Calculated properties

- Co native oxide surface model: wurtzite CoO(0001), 5.7 OH/nm², all bridging, reaction O-H* + Hf(NMe2)4 → O-Hf(NMe2)3* + HNMe2 (Hf(NMe2)4 = tetrakis(dimethylamido)hafnium) at a full inhibitor layer of acetylacetone (enol) (bound by Hacac + OH* → C5H7O2* + H2O; 2.8 per nm²), 1.40 nm² cell, gas at 10 Pa: transition-state theory on optB88-vdW//r2SCAN+rVV10 (remark: not checked against measurements; from a constrained structure, not a true saddle; the true top may be higher; this method nearly closes the oxide's gap; with estimated vibrations) Arrhenius activation energy of the reaction from the adsorbed state (250 °C) 1.49 eV, log10 of the rate constant of the reaction from the adsorbed state in s⁻¹ (250 °C) -4.4, log10 of the reverse rate constant in s⁻¹ (250 °C) 6.7, log10 of the reaction probability per collision (250 °C) -15.6
- slab model of the tetragonal HfO2 (101) surface (P42/nmc, free-standing, 3 cation layers), indexed on a 3.6 × 3.6 × 5.2 Å cell, with 4 H2O taken up on each face per 45 Å² cell: r2SCAN+rVV10 (remark: not checked against measurements; it may have no barrier to the lower form; only metastable) surface stress along the cell's 7.13 Å edge (positive if tensile) -1.47 N/m, surface stress perpendicular to the cell's 7.13 Å edge (positive if tensile) 1.16 N/m, magnitude of the shear surface stress along the cell's 7.13 Å edge 0.01 N/m
- Cl-passivated Si(100)-2×1 with each dimer atom bonded to one Cl, reaction Cl* + SiHCl3 → H* + SiCl4, 1.18 nm² cell: rev-vdW-DF2//r2SCAN+rVV10 (remark: not checked against measurements) reaction energy (from the separated reactants to the adsorbed products) -0.27 eV, reaction energy (from the separated reactants to the separated products) 0.03 eV, desorption energy of the gaseous product 0.30 eV
- F-43m GaAs host with oxygen incorporated at 3.7% of the arsenic lattice positions (8.1×10²⁰ cm⁻³), periodic array of neutral dopants, at the undoped r2SCAN lattice, no spin-orbit coupling: LAK on r2SCAN geometries (remark: not checked against measurements; one dopant per cell can't show mixed charge states) number of free carriers per dopant in the host's bands 0.00
- (0001)-oriented α-Al2O3 with its surface hydroxylated to 15.3 bridging OH per nm², Cl atom (bonded to Zr; accepting an H bond from O; one of 4 alike) of intact adsorbed ZrCl4, coverage 0.73 per nm²: HSE06 ΔSCF on r2SCAN+rVV10 geometries (remark: not checked against measurements) core-level Cl 2p3/2 binding-energy shift (relative to Cl bonded to Zr in gaseous ZrCl4) -3.96 eV
- SiO2 on Si(001) (model 3), O atom (bonded to 2 Si at 1.63 to 1.64 Å with an angle of 131°; 3.5 Å from the defect's centre; 1.7 Å into the Si from the interface) at a Si dangling bond (backed by three Si, a model of the Pb1 centre) (charge -1; 0.7 Å into the Si from the interface) in a stack: HSE06 ΔSCF (remark: atoms' shifts narrowly missed their lab check; one small model of the interface; includes this model's interface dipole) core-level O 1s binding-energy shift (relative to the mean line inside the amorphous SiO2 without the defect) -2.30 eV
- the gas-phase oxidative addition Ir(C2H4)Cp + NH3 → IrH(C2H4)(NH2)Cp: r2SCAN-D4//ωB97X-D3(BJ) (remark: the same calculation in ωB97M-V missed its lab check on activation energies) activation enthalpy at 298 K (from separated reactants, singlet path) -21.2 kJ/mol
- dissociative electron attachment to gas-phase FSO3H yielding O⁻ and HOSFO, parent molecule: fluorosulfonic acid: B2GP-PLYP-D3(BJ)//ωB97X-D3(BJ) (remark: not checked against measurements) thermochemical threshold energy at 0 K 2.84 eV